First-principles data

- product complex of the gas-phase ligand exchange Rh(Me-amd)(CO)2 + Zn(C2H5)2 → Rh(C2H5)(CO)2 + Zn(Me-amd)(C2H5), singlet; Me-amd: N,N'-dimethylacetamidinate: ωB97M-V//ωB97X-D3(BJ) (remark: not checked against measurements) enthalpy at 298 K relative to the separated reactants -109.2 kJ/mol
- (101) surface of α-cristobalite SiO₂ bearing 2.4 trimethylsiloxy and 2.4 OH groups per square nanometer, O atom (in a molecule with no bond to the surface; bonded to H and C; donating an H bond to O) of intact adsorbed tBuCOOH, coverage 0.61 per nm²: r2SCAN ΔSCF on r2SCAN+rVV10 geometries (remark: its lab check passed, but had no case like this; one of several forms of this termination; at best metastable, as a reacted form is lower) core-level O 1s binding energy (from the vacuum level of the adsorbate-free surface, calibrated to one measured line) 538.46 eV, core-level O 1s binding-energy shift (relative to the substrate's own line) 1.20 eV, initial-state part of the O 1s shift (relative to the substrate's own line) 1.04 eV, final-state (screening) part of the O 1s shift (relative to the substrate's own line) 0.16 eV